Computed values

Ti2Co5NiAl4 (I4/mmm), +1.5% uniaxial strain along [001] | GGA-PBEsol | volume per atom 11.9 Å³/atom
Ba2Zn2In (C2/c) | HSE | formation energy -0.29 eV per atom